Crystal  Space group  System  measured  Method  Remark  Result
TiTaO4(1 1 0) surface  No. 109  7.1 Å thick film  -  GGA-PBE  -  vacuum work function 4.38 eV
WAl5  No. 182  -  -  EAM (force field)  -  average volume per atom 16.9 Å^3/atom
cubic antiperovskite Na3OCl  -  neutral O self-interstitial (O_i), 40 atoms per supercell  -  HSEsol  -  calculated largest Eg near the Fermi energy 2.037 eV; calculated HOMO-LUMO energy gap ΔEHL 0.598 eV; total spin magnetic moment of the cell 2 μB; maximum local spin moment 0.944 μB
B5N2P3  Imm2  (010) surface, 14.8 Å film  -  r²SCAN  -  calculated minimum direct energy gap 1.052 eV
CoAl(10-10) surface  No. 166  6.3 Å thick film  -  LDA  -  total magnetic moment per atom 0.25 μ_B/atom
fluorite CaF2  -  F-site O (OF), 1-in-32 replacement  -  r²SCAN  -  lattice parameter along the a axis 5.445 Å; mean distance between the dopant and its 4 nearest neighbours 2.382 Å; ΔV_atom/V_atom 0.313 %
ordered Hf0.5Zr0.5N(0 1 0) surface  No. 12  4.8 Å thick film  -  r²SCAN  -  density of states N(E) averaged over approximately EF ± 0.2 eV 0.643 states/eV per atom
CsCl-type RbBr  Pm-3m  (110) surface, 8.6 Å film  -  HSE06  -  CBM depth below vacuum 1.29 eV
ZnAg3(0001) surface  No. 194  11.6 Å thick film  -  PBEsol+D3(BJ)  -  vacuum work function 4.72 eV
BiRuO3  R3c  neutral O vacancy, 30-atom cell  -  GGA-PBE  -  average outward movement of the atoms coordinating the defect site -0.118 Å; largest atomic shift in the host crystal 0.429 Å
rhombohedral Bi2Se3  No. 166  2D sheet, number of layers: 2  -  PBE+D3(BJ)  -  E_vac − E_VBM 5.60 eV
Heusler VCo2Sn  -  Sn-site Pb (Pb_Sn), 1-in-8 replacement  -  GGA-PBEsol  -  density of states N(E) averaged over approximately EF ± 0.4 eV 0.931 states/eV per atom; total spin magnetic moment of the cell 23.73 μB; maximum local spin moment 1.041 μB
HfPtSe3Te  No. 6  2D sheet, 1 layer thick  -  PET-MAD-S 1.6 (machine-learned potential)  doubtful: it includes the strain energy of another functional's geometry  E_f -0.82 eV per atom
TiS  P63/mmc  (10-10) surface, 11.3 Å film  -  revPBE  doubtful: it includes the strain energy of another functional's geometry  specific surface energy 0.87 J/m^2
hexagonal PdTe(11-20) surface  -  8.4 Å thick film  -  GGA-PBE  -  density of states N(E) averaged over approximately EF ± 0.2 eV 0.533 states/eV per atom
ordered Hf0.5Zr0.5O2  No. 11  neutral vacancy on the O sublattice (VO) (site 4 of 4), 24 atoms per supercell  -  GGA-PBEsol  -  calculated largest Eg near the Fermi energy 2.647 eV; calculated HOMO-LUMO energy gap ΔEHL 1.016 eV
Na2ZnSnO4  C2/m  -  -  PBE0@PBE  -  calculated band-gap energy 3.98 eV
Pt3SSe5  No. 156  S-site Sb (SbS), 1-in-4 replacement  -  GFN1-xTB (tight binding)  -  density of states N(E) averaged over approximately EF ± 0.4 eV 0.333 states/eV per atom
ordered GaSb0.25As0.75  No. 215  -  -  PET-OMat-S (machine-learned potential)  -  GaAs–GaSb mixing energy (F-43m endmembers as reference) 22.62 meV per atom
hexagonal WO3(11-20) surface  No. 191  12.3 Å thick film  WO3 (P21/c): electron affinity 6.4 eV  GGA-PBEsol  -  CBM depth below vacuum 6.36 eV
Li4CuAg3S4  I-42m  -  -  r²SCAN  -  hole conductivity effective mass (directional harmonic mean) 0.288 m₀; shear modulus (VRH average) 20.64 GPa; E_VRH 55.57 GPa; ω_max(Γ) of the simulation cell 385.5 cm⁻¹; LiCuS–LiAgS mixing energy (P42/mmc endmembers as reference) 2.37 meV per atom
FeNiSe2  No. 164  -  -  GGA-PBE  -  bulk modulus B 125 GPa
Ga3P3H2  No. 160  2D sheet, 1 layer thick  -  HSE06  -  calculated band-gap energy 2.21 eV
CoNi4Si10  No. 71  Ni-site Ag (AgNi) (site 2 of 2), 1-in-8 replacement  -  PW91  doubtful: it includes the strain energy of another functional's geometry  substitution energy E_sub 3.31 eV
Nb2S5  C2  (100) surface, 19.5 Å film  -  GGA-PBE  -  specific surface energy 0.12 J/m^2
ordered Zr0.5Ti0.5Te2  No. 10  2D sheet, number of layers: 2  -  rev-vdW-DF2  doubtful: the k-mesh, or the interpolation on it, may be too coarse  density of states N(E) averaged over approximately EF ± 0.2 eV 0.344 states/eV per atom
PbO  -  Pb-site Al (AlPb) in a sheet, dopant: Al, 25%  -  GGA-PBEsol  doubtful  E_vac − E_VBM 2.69 eV
B2NP(11-20) surface  No. 156  4.3 Å thick film  -  GGA-PBEsol  -  CBM depth below vacuum 5.30 eV
C54 TiSi2  -  -  -  GGA-PBE  -  density of states N(E) averaged over approximately EF ± 0.4 eV 0.366 states/eV per atom
β-Ga2O3(1 0 0) surface  -  17.9 Å thick film  bulk Ga2O3 (β, monoclinic, C2/m): smallest direct gap 4.76 eV  PW91  -  calculated minimum direct energy gap 2.288 eV
Al4PAs2Sb  No. 160  -  -  SevenNet-0 (machine-learned potential)  -  shear modulus (VRH average) 26.34 GPa; E_VRH 69.64 GPa; C11 107.4 GPa; C12 46.47 GPa; C13 41.23 GPa; C33 114.5 GPa
CGeSi4(1 0 0) surface  No. 44  5.4 Å thick film  -  GGA-PBEsol  -  calculated band-gap energy 0.00 eV